DFT results

Ti<sub>2</sub>ZrMoC<sub>4</sub> (R3m, No. 160) was studied in r2SCAN+D3(BJ), where its calculated band gap equals 0.00 eV.